First-principles data

r2SCAN meta-GGA gives an In atom (neighbours O at 2.14, 2.18, 2.19, 2.41 and 2.43 Å; H at 1.78 Å; nearest metal Ga at 3.20 Å; 1.78 Å from the defect) at an O vacancy holding one H (charge -1; as H on metal; the missing O was bonded to 1 In, 1 Ga and 1 Zn; nearest metals Zn at 1.7 Å, In at 2.0 Å, Ga at 2.6 Å, Ga at 3.4 Å and Ga at 3.6 Å) in amorphous InGaZnO4 generated with a cooling rate of 3 K/ps (remark: not checked against measurements; a learned potential made the glass; metals trap two of the electrons, and in HSE06 such forms are almost never as stable as charge +1; without the cell's charged background, about 0.2 eV higher per unit of positive charge; with the core hole its sign may differ) an initial-state In 1s binding-energy shift (relative to its element's mean in the defect-free film) of 0.40 eV and an initial-state In 1s binding-energy shift (relative to the same atom without the defect) of 0.28 eV. r2SCAN meta-GGA gives an In atom (bonded to 5 O; 2.80 Å from the defect) at two interstitial H from a split H2 (charge 0; as one H on metal and a hydroxyl; the metals nearest to either H are Zn at 1.7 Å, In at 2.1 Å, In at 2.6 Å, In at 2.8 Å and In at 2.9 Å) in amorphous InZnO_x (In/Zn = 2/1) (remark: not checked against measurements; a learned potential made the glass; with the core hole its sign may differ) an initial-state In 1s binding-energy shift (relative to its element's mean in the defect-free film) of 0.24 eV and an initial-state In 1s binding-energy shift (relative to the same atom without the defect) of 0.25 eV. r2SCAN meta-GGA predicts that an In atom (bonded to 5 O; 2.96 Å from the defect) at interstitial H (charge -1; as H on metal; nearest metals Zn at 1.6 Å, In at 2.4 Å, Ga at 2.9 Å, In at 3.0 Å and In at 3.0 Å) in amorphous mixed oxide of indium, gallium and zinc in the atomic proportions 4:1:1 (remark: not checked against measurements; a learned potential made the glass; usually not the lowest form at this charge; without the cell's charged background, about 0.2 eV higher per unit of positive charge; with the core hole its sign may differ) has an initial-state In 1s binding-energy shift (relative to its element's mean in the defect-free film) of 0.10 eV and an initial-state In 1s binding-energy shift (relative to the same atom without the defect) of 0.07 eV. r2SCAN meta-GGA gives an In atom (with a share of the trapped electrons; neighbours O at 2.11, 2.13, 2.14, 2.16 and 2.46 Å; nearest metal In at 2.96 Å; 2.21 Å from the defect) at an O vacancy with one H 2.0 Å away (charge -1; as H on metal; the missing O was bonded to 3 In and 1 Ga; the metals nearest to the vacant site are Ga at 1.8 Å, In at 1.8 Å, In at 2.2 Å, In at 2.4 Å and Ga at 3.8 Å) in amorphous mixed oxide of indium, gallium and zinc in the atomic proportions 3:2:1 (remark: not checked against measurements; a learned potential made the glass; it may ionize in a larger cell; metals trap two of the electrons, and in HSE06 such forms are almost never as stable as charge +1; without the cell's charged background, about 0.2 eV higher per unit of positive charge; with the core hole its sign may differ) an initial-state In 1s binding-energy shift (relative to its element's mean in the defect-free film) of 0.14 eV and an initial-state In 1s binding-energy shift (relative to the same atom without the defect) of 0.25 eV. r2SCAN meta-GGA gives an In atom (bonded to 6 O; 2.15 Å from the defect) at an O vacancy (charge +2; the missing O was bonded to 4 In; nearest metals In at 2.1 Å, In at 2.2 Å, In at 2.4 Å, In at 2.7 Å and In at 3.2 Å) in amorphous InGaO_x (In/Ga = 2/1) (remark: not checked against measurements; a learned potential made the glass; without the cell's charged background, about 0.2 eV higher per unit of positive charge; with the core hole its sign may differ) an initial-state In 1s binding-energy shift (relative to its element's mean in the defect-free film) of -0.01 eV and an initial-state In 1s binding-energy shift (relative to the same atom without the defect) of 0.23 eV. r2SCAN meta-GGA predicts that an In atom (with a share of the trapped electrons; neighbours O at 2.09, 2.24, 2.32, 2.36 and 2.43 Å; nearest metal Ga at 2.66 Å; 1.85 Å from the defect) at an O vacancy (charge 0; the missing O was bonded to 2 In and 2 Ga; nearest metals Ga at 1.6 Å, In at 1.8 Å, In at 2.5 Å, Ga at 2.8 Å and Zn at 2.9 Å) in amorphous mixed oxide of indium, gallium and zinc in the atomic proportions 2:3:1 (remark: not checked against measurements; a learned potential made the glass; with the core hole its sign may differ) has an initial-state In 1s binding-energy shift (relative to its element's mean in the defect-free film) of 0.44 eV and an initial-state In 1s binding-energy shift (relative to the same atom without the defect) of 0.54 eV. r2SCAN meta-GGA predicts that an In atom (bonded to 5 O; 3.72 Å from the defect) at an O vacancy (charge +2; the missing O was bonded to 3 In; nearest metals In at 1.9 Å, In at 2.1 Å, In at 3.0 Å, In at 3.6 Å and In at 3.7 Å) in amorphous In-Zn oxide (In:Zn = 5:1) (remark: not checked against measurements; a learned potential made the glass; includes a lasting rearrangement of the glass; without the cell's charged background, about 0.2 eV higher per unit of positive charge; with the core hole its sign may differ) has an initial-state In 1s binding-energy shift (relative to its element's mean in the defect-free film) of 0.02 eV and an initial-state In 1s binding-energy shift (relative to the same atom without the defect) of -0.01 eV. r2SCAN meta-GGA gives an In atom (with a share of the trapped electrons; neighbours O at 2.07, 2.12, 2.17 and 2.50 Å; nearest metal In at 2.89 Å; 1.9 Å from the defect) at an O vacancy with one H 3.3 Å away (charge -1; as H on metal; the missing O was bonded to 3 In; the metals nearest to the vacant site are In at 1.4 Å, In at 1.9 Å, In at 2.3 Å, In at 3.1 Å and In at 3.8 Å) in non-crystalline In2O3 (remark: not checked against measurements; a learned potential made the glass; metals trap two of the electrons, and in HSE06 such forms are almost never as stable as charge +1; without the cell's charged background, about 0.2 eV higher per unit of positive charge; with the core hole its sign may differ) an initial-state In 1s binding-energy shift (relative to its element's mean in the defect-free film) of 0.17 eV and an initial-state In 1s binding-energy shift (relative to the same atom without the defect) of 0.40 eV. r2SCAN meta-GGA gives an In atom (bonded to 4 O; 3.64 Å from the defect) at an O vacancy (charge 0; the missing O was bonded to 2 In and 2 Zn; nearest metals In at 1.6 Å, In at 1.8 Å, Zn at 2.3 Å, Zn at 2.5 Å and Zn at 3.2 Å) in amorphous In-Ga-Zn oxide (In:Ga:Zn = 3:1:1) (remark: not checked against measurements; a learned potential made the glass; includes a lasting rearrangement of the glass; with the core hole its sign may differ) an initial-state In 1s binding-energy shift (relative to its element's mean in the defect-free film) of 0.59 eV and an initial-state In 1s binding-energy shift (relative to the same atom without the defect) of 0.15 eV. r2SCAN meta-GGA gives an In atom (bonded to 5 O; 3.28 Å from the defect) at interstitial H (charge +1; as a hydroxyl; nearest metals In at 2.6 Å, Zn at 2.7 Å, In at 2.7 Å, Ga at 2.7 Å and In at 3.0 Å) in amorphous mixed oxide of indium, gallium and zinc in the atomic proportions 2:1:2 (remark: not checked against measurements; a learned potential made the glass; without the cell's charged background, about 0.2 eV higher per unit of positive charge; with the core hole its sign may differ) an initial-state In 1s binding-energy shift (relative to its element's mean in the defect-free film) of 0.63 eV and an initial-state In 1s binding-energy shift (relative to the same atom without the defect) of 0.19 eV. r2SCAN meta-GGA gives an In atom (bonded to 5 O; 2.57 Å from the defect) at interstitial H (charge -1; as a hydroxyl; nearest metals In at 2.6 Å, In at 2.6 Å, In at 3.0 Å, In at 3.0 Å and Ga at 3.2 Å) in amorphous InGaO_x (In/Ga = 3/1) (remark: not checked against measurements; a learned potential made the glass; it may ionize in a larger cell; metals trap two of the electrons, and in HSE06 such forms are almost never as stable as charge +1; includes a lasting rearrangement of the glass; without the cell's charged background, about 0.2 eV higher per unit of positive charge; with the core hole its sign may differ) an initial-state In 1s binding-energy shift (relative to its element's mean in the defect-free film) of 0.26 eV and an initial-state In 1s binding-energy shift (relative to the same atom without the defect) of 0.13 eV. r2SCAN meta-GGA gives an In atom (bonded to 6 O; 2.72 Å from the defect) at interstitial H (charge -1; as a hydroxyl; nearest metals In at 2.4 Å, In at 2.7 Å, In at 2.8 Å, Ga at 2.9 Å and In at 3.4 Å) in amorphous mixed oxide of indium, gallium and zinc in the atomic proportions 10:1:1 (remark: not checked against measurements; a learned potential made the glass; the structure isn't a minimum in HSE06; it may ionize in a larger cell; metals trap two of the electrons, and in HSE06 such forms are almost never as stable as charge +1; includes a lasting rearrangement of the glass; without the cell's charged background, about 0.2 eV higher per unit of positive charge; with the core hole its sign may differ) an initial-state In 1s binding-energy shift (relative to its element's mean in the defect-free film) of 0.26 eV and an initial-state In 1s binding-energy shift (relative to the same atom without the defect) of 0.07 eV. r2SCAN meta-GGA predicts that an In atom (with a share of the trapped electrons; neighbours O at 2.15, 2.28, 2.28 and 2.30 Å; nearest metal In at 2.96 Å; 5.11 Å from the defect) at interstitial H (charge -1; as a hydroxyl; nearest metals Zn at 2.6 Å, Zn at 2.6 Å, In at 2.7 Å, In at 2.7 Å and Zn at 3.0 Å) in amorphous In-Zn oxide (In:Zn = 1:1) (remark: not checked against measurements; a learned potential made the glass; it may ionize in a larger cell; metals trap two of the electrons, and in HSE06 such forms are almost never as stable as charge +1; includes a lasting rearrangement of the glass; without the cell's charged background, about 0.2 eV higher per unit of positive charge; with the core hole its sign may differ) has an initial-state In 1s binding-energy shift (relative to its element's mean in the defect-free film) of 0.70 eV and an initial-state In 1s binding-energy shift (relative to the same atom without the defect) of 0.26 eV. r2SCAN meta-GGA gives an In atom (with a share of the trapped electrons; neighbours O at 2.09, 2.17, 2.18 and 2.25 Å; nearest metal In at 3.02 Å; 2.69 Å from the defect) at interstitial H (charge -1; as a hydroxyl; nearest metals Ga at 2.3 Å, In at 2.6 Å, In at 2.7 Å, Ga at 2.7 Å and Ga at 2.7 Å) in amorphous In-Ga oxide (In:Ga = 1:1) (remark: not checked against measurements; a learned potential made the glass; metals trap two of the electrons, and in HSE06 such forms are almost never as stable as charge +1; includes a lasting rearrangement of the glass; without the cell's charged background, about 0.2 eV higher per unit of positive charge; with the core hole its sign may differ) an initial-state In 1s binding-energy shift (relative to its element's mean in the defect-free film) of -0.04 eV and an initial-state In 1s binding-energy shift (relative to the same atom without the defect) of 0.63 eV.